According to HSE, LaNdO₂Te (I4mm) (remark: 4f moments left out) has a magnetic moment of 0.00 μ_B/atom.
At the r2SCAN+rVV10 level, IrB (F4̄3m) shows a magnetic moment of 0.00 μ_B/atom.